Simulation summary

[PBEsol on r2SCAN+rVV10 geometries] unsupported (101) thin film of I41/amd anatase TiO2 with a thickness of 6 metal-atom layers, (2×1) surface supercell, unpassivated, 1 La_Ti + 1 F_O per 39 Å², dopants in the top cation layer (remark: the same calculation in r2SCAN+rVV10 missed its lab check): segregation energy, E(La at site) − E(La at slab centre) = -1.553 eV per La
[LDA on r2SCAN+rVV10 geometries] isolated slab with 6 metal-atom layers built from bulk ferroelectric Pca21 Hf0.5Zr0.5O2 in the (001) orientation, polar axis c, Hf and Zr in alternate planes, 1×2 cell, with 2 × (OH⁻ added on the positive face and H⁺ added on the negative face), doped with 1 La for Hf and 1 F for O per 53 Å² cell, dopants in the outermost cation layer at the polarization's negative face (remark: the same calculation in r2SCAN+rVV10 missed its lab check; includes a lasting rearrangement of the host with the dopants in the middle; includes a rearrangement of a face with the dopants in the middle): segregation energy, E(La at site) − E(La at slab centre) = -1.838 eV per La
[r2SCAN+rVV10] T-phase (P42/nmc) ZrO2 (101) film with 6 layers of metal ions and vacuum on both sides, indexed on a 3.6 × 3.6 × 5.2 Å cell, with 2 H2O taken up on each face, doped with 2 La for Zr and 1 O vacancy per 45 Å² cell, dopants in the second cation layer (remark: this method missed its lab check; includes a lasting rearrangement of the host): segregation energy, E(La at site) − E(La at slab centre) = -0.301 eV per La